Computed values

crystal	case	theory	remark	result
Mo(110) (clean)	band of the antisymmetric C-H stretch of CH3 bonded to Al (2 modes per cell) at the reacting site after the step AlMe3 → AlMe2* + Me*, supercell cross-section 1.1 nm²	rev-vdW-DF2	not checked against measurements; the product may have lower forms	integrated IR absorption intensity per cell, polarised along the surface normal 0.7 km/mol
Si(110) with adsorbed H covering the rest of the surface	band of the antisymmetric Sn-Cl stretch of Cl bonded to Sn (2 modes per cell) at the reacting site after the step SnCl4(g) → SnCl3* + Cl* (at two bonded surface atoms (bare Si and bare Si)), supercell cross-section 1.3 nm²	r2SCAN+rVV10	not checked against measurements; the product may have lower forms	integrated IR absorption intensity per cell, polarised along the surface normal 5.8 km/mol
clean TiN(100) slab	band of the Ti-N stretch of N bonded to Mo and five Ti (one mode per cell) at the reacting site after the step MoO2Cl2 → MoO2Cl* + Cl*, supercell cross-section 1.2 nm²	rev-vdW-DF2	not checked against measurements; the product may have lower forms	integrated IR absorption intensity per cell, polarised along the surface normal 1.8 km/mol
hydroxylated monoclinic ZrO2(-111), with 4.5 bridging OH per nm²	band of the bend of OH bonded to two Zr (the lower in wavenumber of 2 such; one mode per cell) at the reacting site before the step O-HfCl3* + H2O → O-HfCl2(OH)* + HCl (earlier: HfCl4 binds at O-H and loses Cl as HCl), 1.3 nm² cell	DFT-PBEsol	not checked against measurements; rough, from few k-points	IR intensity per cell summed over both in-plane directions 83 km/mol
Ge(100)-(2×1), with one H on each dimer atom	band of the umbrella of CH3 bonded to N (one mode per cell) at the reacting site after the step Ge-H* + Hf(NEtMe)4 → Ge-NEtMe* + HfH(NEtMe)3, 1.3 nm² cell	r2SCAN+rVV10	not checked against measurements; the product may have lower forms	integrated IR absorption intensity per cell, polarised along the surface normal 1.2 km/mol
bare AlN(10-10)	band of the symmetric N-C stretch of CH3 bonded to N (the lower in wavenumber of 2 such; one mode per cell) at the reacting site after the step Hf(NMe2)4 → Hf(NMe2)3* + NMe2*, 0.9 nm² cell	rev-vdW-DF2	not checked against measurements; the product may have lower forms	integrated IR absorption intensity per cell, polarised along the surface normal 2.4 km/mol
Ir(111) (clean)	band of the antisymmetric deformation of CH3 bonded to C (mixed with the bend of CH bonded to two C and Pt; one mode per cell) at the reacting site after the step Pt(MeCp)Me3 → Pt(MeCp)Me2* + Me*, supercell cross-section 1.0 nm²	rev-vdW-DF2	not checked against measurements; other bonds also changed, which the equation doesn't show; the product may have lower forms	integrated IR absorption intensity per cell, polarised along the surface normal 0.0 km/mol
amorphous SiO2 with 4.1 OH per nm²	band of the O-C stretch of CH3 bonded to O (mixed with the bend of OH bonded to Si; the highest in wavenumber of 3 such; one mode per cell) at the reacting site before the step O-H* + O-Hf(OMe)3* → (O)2Hf(OMe)2* + MeOH (earlier: Hf(OMe)4 monomer binds at O-H and loses OMe as MeOH), 1.5 nm² cell	DFT-PBEsol	not checked against measurements; one small patch, and a learned potential made the glass	integrated IR absorption intensity per cell, polarised along the surface normal 6.5 km/mol
a-InGaZnO4 with 6.9 surface OH sites per nm²	band of the Ga-O stretch of O bonded to Ga and Si (mixed with the Si-O stretch of O bonded to Ga and Si; one mode per cell) at the reacting site after the step O-H* + SiH3(NiPr2) → O-SiH3* + HNiPr2, supercell cross-section 1.2 nm²	DFT-PBEsol	not checked against measurements; one small patch, and a learned potential made the glass; the product may have lower forms	integrated IR absorption intensity per cell, polarised along the surface normal 3.0 km/mol
(10-10) surface of β-Si3N4 bearing 4.5 NH2 and 4.5 NH per square nanometer	band of the symmetric N-H stretch of hydrogen-bonded NH2 bonded to Si (one mode per cell) at the reacting site after the step N-H* + SiMe3(NMe2) → N-SiMe3* + HNMe2, supercell cross-section 1.3 nm²	rev-vdW-DF2	not checked against measurements; the product may have lower forms	integrated IR absorption intensity per cell, polarised along the surface normal 3.1 km/mol
fluorinated wurtzite ZnO(10-10), with 11.9 F per nm²	band of the antisymmetric Zn-O stretch of O bonded to four Zn (8 modes per cell), supercell cross-section 1.3 nm²	rev-vdW-DF2	not checked against measurements	integrated IR absorption intensity per cell, polarised along the surface normal 81 km/mol
2×1 reconstruction of clean Si0.5Ge0.5(001)	band of the umbrella of SiH3 bonded to Si (one mode per cell) at the reacting site after the step Si2H6(g) → Si2H5* + H* (at the two atoms of one dimer (bare Si and bare Si)), supercell cross-section 2.5 nm²	rev-vdW-DF2	not checked against measurements; the product may have lower forms	integrated IR absorption intensity per cell, polarised along the surface normal 1.3 km/mol
hydroxylated alpha-Al2O3 (0001) carrying 15.3 × 10¹⁴ bridging OH/cm²	band of the antisymmetric Al-O stretch of O bonded to two Al and Hf (mixed with the skeletal bend at Hf bonded to Cl and three O; 3 modes per cell) at the reacting site after the step O-H* + (O)2HfCl2* → (O)3HfCl* + HCl (earlier: HfCl4 binds at O-H and loses Cl as HCl, then the grafted group loses Cl as HCl to another O-H), supercell cross-section 1.4 nm²	r2SCAN+rVV10	not checked against measurements; the product may have lower forms; less sure, as it couples to atoms that were held	integrated IR absorption intensity per cell, polarised along the surface normal 4.5 km/mol
hydroxylated hexagonal La2O3(0001), with 10.0 OH per nm²	band of the O-H stretch of OH bonded to three La (the lower in wavenumber of 2 such; one mode per cell) at the reacting site before the step O-H* + MoO2Cl2 → O-MoO2Cl* + HCl, 1.2 nm² cell	DFT-PBEsol	not checked against measurements; one of several forms of this termination; rough, from few k-points	IR intensity per cell summed over both in-plane directions 9.9 km/mol
Ru(0001) + 1/4 ML O (hcp hollows, 2×2)	band of the C-H stretch of CH bonded to two C and two Ru (one mode per cell) at the reacting site after the step RuCp2 → C10H9Ru* + H* (RuCp2 dissociates at a C-H bond of a ring), supercell cross-section 1.0 nm²	r2SCAN+rVV10	not checked against measurements; the product may have lower forms	integrated IR absorption intensity per cell, polarised along the surface normal 0.0 km/mol
a-HfO2 with 6.7 surface OH sites per nm²	band of the bend of OH bonded to two Hf (the 2nd highest in wavenumber of 5 such; one mode per cell) at the reacting site before the step O-HfCl3* + H2O → O-HfCl2(OH)* + HCl (earlier: HfCl4 binds at O-H and loses Cl as HCl), supercell cross-section 1.2 nm²	DFT-PBEsol	not checked against measurements; one small patch, and a learned potential made the glass; rough, from few k-points	IR intensity per cell summed over both in-plane directions 130 km/mol
Al(111) (clean)	band of the symmetric C-H stretch of CH3 bonded to N (one mode per cell) at the reacting site after the step SiMe3(NMe2) → SiMe3* + NMe2*, supercell cross-section 1.1 nm²	rev-vdW-DF2	not checked against measurements; the product may have lower forms	integrated IR absorption intensity per cell, polarised along the surface normal 0.9 km/mol
2×1 reconstruction of clean Si0.75Ge0.25(001)	band of the antisymmetric Ge-H stretch of GeH3 bonded to Si (one mode per cell) at the reacting site after the step GeH4(g) → GeH3* + H* (at the two atoms of one dimer (bare Si and bare Si)), supercell cross-section 2.4 nm²	DFT-PBEsol	not checked against measurements; the product may have lower forms	integrated IR absorption intensity per cell, polarised along the surface normal 0.1 km/mol
Cu(111) (clean)	band of the in-plane vibration of H bonded to three Cu (the higher in wavenumber of 2 such; one mode per cell) at the reacting site after the step aniline → NHPh* + H* (aniline dissociates at a bond to H), supercell cross-section 0.9 nm²	DFT-PBEsol	not checked against measurements; the product may have lower forms	integrated IR absorption intensity per cell, polarised along the surface normal 0.1 km/mol
diamond (111) slab with every top-layer C capped by a single H	band of the antisymmetric C-H stretch of CH3 bonded to N (the higher in wavenumber of 2 such; 3 modes per cell) at the reacting site after the step C-H* + Hf(NMe2)4 → C-Hf(NMe2)3* + HNMe2, supercell cross-section 0.9 nm²	DFT-PBEsol	not checked against measurements; the product may have lower forms; rough, from few k-points	IR intensity per cell summed over both in-plane directions 50 km/mol